First-principles data

When cubic ZnS (+4.5% [110]/[001] shear strain) is calculated with Stillinger-Weber (force field), the E(ε) − E(0) is 3.193 meV atom⁻¹ and the σ_shear is 1.233 GPa.

We ran TPSS on VHfS4 (P-4m2) and found that its magnetic moment per atom is 0.17 Bohr magnetons per atom.